Calculated properties

* TiB2 (titanium diboride) in P6/mmm, Ru impurity, element-rich limits at μi = μi(pure element) or where a vacancy formation energy reaches zero, other compounds neglected: RPBE on r2SCAN geometries (remark: not checked against measurements; may not be converged with the cell's size; this route is in doubt) equilibrium activation energy for diffusion by the interstitial mechanism, relative to its most stable site (Ti-rich limit) 7.01 eV, equilibrium activation energy for diffusion by the interstitial mechanism, relative to its most stable site (B-rich limit) 10.12 eV
* TaC (tantalum carbide) in Fm-3m, Al impurity, element-rich limits at μi = μi(pure element) or where a vacancy formation energy reaches zero, other compounds neglected: r2SCAN (remark: not checked against measurements) equilibrium activation energy for diffusion by the interstitial mechanism, relative to its most stable site (Ta-rich limit) 9.91 eV, equilibrium activation energy for diffusion by the interstitial mechanism, relative to its most stable site (C-rich limit) 10.54 eV